Calculated properties

compound & space group & functional & result \\
\hline
lanthanum platinum silicide (La2PtSi3) & P6/mmm & r2SCAN & mean imaginary dielectric constant ε₂ due to interband transitions at wavelengths of 800 to 2500 nm 17 \\
BaLa2Cu6 intermetallic & P6/mmm & r2SCAN & wavelength of the dip in R(λ) 530 nm; reflectance at the dip 44 % \\
zirconium lead telluride (Zr5Pb3Te) & P63/mcm & r2SCAN & PDOS(EF) of zirconium 4d orbitals per eV per atom of Zr 0.45; PDOS(EF) of lead 6s orbitals per eV per atom of Pb 0.002; PDOS(EF) of lead 6p orbitals per eV per atom of Pb 0.043; PDOS(EF) of tellurium 5s orbitals per eV per atom of Te 0.002; PDOS(EF) of tellurium 5p orbitals per eV per atom of Te 0.080 \\
Fe3OF5 & Pm & r2SCAN+U & hole effective mass along [010] 4.3 m_0 \\